Calculated properties

compound	symmetry	case	method	remark	result
Ti4GaC2S	P-6m2	-	PET-OMAD-S (machine-learned potential)	-	V/N 12.7 Å3/atom
CaPb$_2$Br$_6$	C2/m	two-dimensional crystal, 1L	rVV10	-	electron affinity (EA) 4.06 eV
Nb$_3$SnC	Cmcm	-	DFT (PBEsol)	-	enthalpy of formation -0.44 eV per atom
In$_3$Ga$_2$P$_4$Sb (11$\bar{2}$0) surface	R3m	d$_{slab}$ = 8.2 Å	PBEsol+D3	-	IP 5.00 eV
MgAg2TiS4	I-4	(100) surface, 11.3 Å film	r2SCAN+D3(BJ)-ATM	doubtful: it includes the strain energy of another functional's geometry	specific surface energy 0.65 J m⁻²
YAu$_2$Al$_2$ (100) surface	I4/mmm	d$_{slab}$ = 8.2 Å	TM	-	WF 4.21 eV
MgTaRuIr (110) surface	F$\bar{4}$3m	d$_{slab}$ = 11.0 Å	HISS	-	theoretical band gap 0.00 eV
RbFeO6I	P312	-	DFT (PBEsol)	-	modulus of rigidity (Hill average) 27.07 GPa; Young's modulus (Voigt–Reuss–Hill average) 70.06 GPa; C11 165.2 GPa; C12 75.47 GPa; C13 19.50 GPa; C33 54.01 GPa
Zn$_2$OSe	I$\bar{4}$2d	-	DFT (PBEsol)	-	theoretical direct gap E$_g$,dir 0.599 eV
W$_2$GeSi$_3$ (001) surface	P2$_1$/m	d$_{slab}$ = 7.9 Å	DFT (PBEsol)	-	theoretical band gap 0.00 eV
EuCa2Pb4	Immm	-	DFT (PBEsol)	-	lattice parameter along the a axis 4.514 Å; unit cell dimension b 4.677 Å; lattice constant c 21.33 Å; density ρ 7.825 g cm⁻³; average nearest-neighbor distance ⟨d$_{NN}$⟩ 3.169 Å; average distance from Pb to its 3 nearest neighbors 3.067 Å
K2CaBr4	C2/m	(100) surface, 12.2 Å film	PET-OMat-S (machine-learned potential)	-	specific surface energy 0.11 J m⁻²
TiPdZnAl	F$\bar{4}$3m	neutral titanium on the palladium site, 32-site supercell, all Δμ = 0 relative to the elemental phases	DFT (r2SCAN)	-	energy of formation 1.12 eV
Ti$_6$CO$_2$	Pnnm	-	HISS	-	theoretical band gap 0.00 eV
RuCu$_3$Al$_6$	P3m1	tin substituting for aluminum (site 3 of 6), site fraction 1/24	r2SCAN+rVV10	-	electronic density of states near the Fermi level (within about 0.4 eV) 0.197 states/eV per atom
Ga5NPAs3	Cm	(010) surface, 5.7 Å film	DFT (r2SCAN)	-	theoretical direct gap E$_g$,dir 1.086 eV
K$_2$CuBrCl$_6$	I4/mmm	-	hybrid DFT (HSE06)	-	theoretical band gap 1.48 eV
cubic perovskite BaSnO$_3$	-	sodium substituting for tin, site fraction 1/8	DFT (LDA)	doubtful: the moment doesn't fit the electron count, so bands are partly filled on this k-mesh	cell spin magnetic moment 2.488 μ_B; largest local spin magnetic moment μ$_{spin}$ 0.216 μ_B
Ba6Sr8Ni	R-3	(11-20) surface, 11.3 Å film	DFT (PBEsol)	-	theoretical band gap 0.00 eV
CaAgBi (10$\bar{1}$0) surface	P6$_3$mc	d$_{slab}$ = 12.5 Å	DFT (LDA)	-	IP 4.39 eV
Ba$_5$Ga$_5$Sn	P$\bar{6}$m2	neutral tin on the gallium site (4-fold site), 33-site supercell, all Δμ = 0 relative to the elemental phases	DFT (r2SCAN)	-	energy of formation -0.07 eV
TiAl$_3$	-	(111)-oriented film, approximately 11 Å thick, with Ir on the outermost Al sites	BEEF-vdW	-	electronic density of states near the Fermi level (within about 0.2 eV) 0.747 states/eV per atom
Cd3S2Se	Cc	-	DFT (PBEsol)	-	enthalpy of formation -0.60 eV per atom
Pt$_2$Al$_3$	P$\bar{3}$m1	zinc substituting for platinum, with 5.56% zinc	HSE12s	-	electronic density of states near the Fermi level (within about 0.4 eV) 0.150 states/eV per atom
Rh2Sn	Pnma	(110) surface, 8.4 Å film	hybrid DFT (HSE06)	-	WF 4.38 eV
Li$_4$Mg$_2$SiGe	Cmm2	phosphorus substituting for silicon, site fraction 1/4	hybrid DFT (HSE06)	-	theoretical max. energy gap near E$_F$ 0.313 eV; theoretical energy of the lowest unoccupied state relative to the highest occupied state 0.000 eV
Zr$_3$SnS$_8$	Cm	-	rev-vdW-DF2	doubtful: the gap is so narrow that the bands may be crossed or inverted	theoretical band gap 0.02 eV
Li10Ga2SeS7	Pm	far pair	DFT (PBEsol)	-	binding energy E$_b$ of the defect pair (negative for attraction) -0.009 eV
GaAlS$_3$	-	two-dimensional crystal	DFT (r2SCAN)	-	electron affinity (EA) 3.67 eV
CsRb4I5	Immm	Te substituting for I (site 1 of 3), 1 in 15	hybrid DFT (HSE06)	doubtful: two programs disagree under PBEsol	largest local spin magnetic moment μ$_{spin}$ 0.811 μ_B
TlCdSbBr$_6$ (11$\bar{2}$0) surface	P312	d$_{slab}$ = 14.3 Å	r2SCAN+rVV10	-	specific surface energy 0.20 J m⁻²
NbMoS$_3$Se	Cm	two-dimensional crystal, 1L	rVV10	-	IP 5.90 eV